With BEEF-vdW, on RPBE's structures, we obtain for a (001) slab of Ti₃WC₄ (I4/mmm) an adsorption energy of H by BEEF-vdW of -0.16 eV, an adsorption energy of OH by BEEF-vdW of -0.11 eV and an adsorption energy of H less that of OH by BEEF-vdW of -0.05 eV.